Calculated properties

- tetragonal Fe4Ni (I4/m, no. 87): OFR2 ρ_calc 8.32 g/cm³, N(EF) 0.73 per eV per atom
- orthorhombic Th2Te5 (Cmcm, no. 63): r²SCAN+D4 ρ_calc 8.20 g/cm³, energy relative to competing phases 111 meV atom⁻¹, N(EF) 0.33 per eV per atom
- tetragonal TaNi2B2 (I4/mmm, no. 139): r2SCAN ρ_calc 11.09 g/cm³, energy relative to competing phases 20 meV atom⁻¹, cohesion energy 6.48 eV per atom, N(EF) 0.41 per eV per atom
- Co3RhO6 (R3): r2SCAN ρ_calc 6.97 g/cm³, energy relative to competing phases 45 meV atom⁻¹, cohesion energy 4.86 eV per atom
- hexagonal NbB4 (P6_3/mmc, no. 194): PBEsol ρ_calc 5.23 g/cm³, energy relative to competing phases 246 meV atom⁻¹, N(EF) 0.29 per eV per atom
- HgSe (P-3m1): r²SCAN+D4 ρ_calc 8.03 g/cm³, energy relative to competing phases 115 meV atom⁻¹, N(EF) 0.02 per eV per atom; vs measured: HgSe (tiemannite, F-43m): density = 8.239 g/cm³ (calculated from X-ray cell)
- tetragonal Hf4NbIrBi2 (I4/mcm, no. 140): r²SCAN+rVV10 ρ_calc 14.03 g/cm³, cohesion energy 6.20 eV per atom, N(EF) 0.74 per eV per atom
- orthorhombic K2CdZnP2 (Pmma, no. 51): r²SCAN+rVV10 ρ_calc 3.45 g/cm³, energy relative to competing phases 19 meV atom⁻¹, cohesion energy 2.50 eV per atom
- monoclinic Mg2Si5N8 (Cc, no. 9): r2SCAN ρ_calc 2.97 g/cm³, energy relative to competing phases 56 meV atom⁻¹, cohesion energy 5.61 eV per atom
- cubic CrAl4 (Im-3m, no. 229): r2SCAN ρ_calc 2.93 g/cm³, energy relative to competing phases 216 meV atom⁻¹, cohesion energy 3.52 eV per atom
- trigonal Ca3Y3Bi2Se4 (P-3m1, no. 164): rev-vdW-DF2 ρ_calc 5.72 g/cm³, energy relative to competing phases 21 meV atom⁻¹, N(EF) 0.22 per eV per atom
- Li2GeS3 (P61): r2SCAN ρ_calc 2.49 g/cm³, energy relative to competing phases -20 meV atom⁻¹, cohesion energy 3.66 eV per atom
- zinc-blende InP (F-43m): r²SCAN+rVV10 ρ_calc 4.75 g/cm³, energy relative to competing phases -251 meV atom⁻¹, cohesion energy 3.45 eV per atom; vs measured: density = 4.81 g/cm³ (cubic, 300 K), cohesive energy = 3.48 eV per atom
- Cu(BF4)F (C2/m): r²SCAN+U+rVV10 ρ_calc 3.21 g/cm³, energy relative to competing phases 36 meV atom⁻¹
- CaLaSe2 (R-3m): r2SCAN ρ_calc 5.14 g/cm³, cohesion energy 5.01 eV per atom, N(EF) 0.43 per eV per atom
- GdLu3O6 (Ibca): r2SCAN ρ_calc 9.00 g/cm³, energy relative to competing phases 9 meV atom⁻¹, cohesion energy 7.22 eV per atom
- Ba2BiAlS5 (Pnma): r2SCAN ρ_calc 4.50 g/cm³, energy relative to competing phases -25 meV atom⁻¹, cohesion energy 4.41 eV per atom
- trigonal In8SbP7 (P3m1, no. 156): r²SCAN+rVV10 ρ_calc 4.92 g/cm³, energy relative to competing phases 26 meV atom⁻¹, cohesion energy 3.36 eV per atom
- orthorhombic CuPtO2 (Pmmm, no. 47): r²SCAN+U ρ_calc 10.10 g/cm³, energy relative to competing phases 75 meV atom⁻¹, N(EF) 0.31 per eV per atom
- orthorhombic Cs2FeO4 (Pnma, no. 62): r²SCAN+U ρ_calc 4.36 g/cm³, energy relative to competing phases 45 meV atom⁻¹
- orthorhombic AlSiCN (Pmn2_1, no. 31): r2SCAN ρ_calc 3.24 g/cm³, energy relative to competing phases 53 meV atom⁻¹, cohesion energy 6.08 eV per atom
- Li2RhH3 (Cmmm): r2SCAN ρ_calc 4.54 g/cm³, energy relative to competing phases 77 meV atom⁻¹, cohesion energy 2.97 eV per atom, N(EF) 0.13 per eV per atom
- hexagonal In2MoS2 (P6_3/mmc, no. 194): vdW-DF-cx ρ_calc 6.04 g/cm³, energy relative to competing phases 65 meV atom⁻¹, N(EF) 0.27 per eV per atom
- monoclinic Ta2CoNi4 (C2/m, no. 12): PBEsol ρ_calc 12.78 g/cm³, energy relative to competing phases 32 meV atom⁻¹, N(EF) 0.45 per eV per atom